{"formula": "alpha-cristobalite SiO2 (101) surface carrying 4.9 × 10¹⁴ single silanols/cm²", "case": "loss peak (mostly the bend of OH bonded to Hf and Si) in the infrared difference spectrum (after less before, reacting groups only, field normal to the surface, 20 cm-1 line width) of the step O-HfBr3* + H → O-HfBr2* + HBr (earlier: HfBr4 binds at O-H and loses Br as HBr), computational cell 1.6 nm² in area", "xc": "r2SCAN+rVV10", "remark": "not checked against measurements; the product may have lower forms", "magnitude of the negative IR difference peak per cell, as the intensity of one line of equal height [km/mol]": 120}